First-principles data

gaseous bis(cyclopentadienyl)osmium (OsCp2), Os atom (bonded to 10 C), isolated gas-phase molecule / RPBE ΔSCF on r²SCAN+rVV10 geometries (remark: its lab check passed, but lacked some of these elements; its calibration, in a metal, may not carry over; less sure for a transition metal in a compound) / Os 4f7/2 core-electron binding energy (CEBE) relative to vacuum after calibration to a single measured line 55.89 eV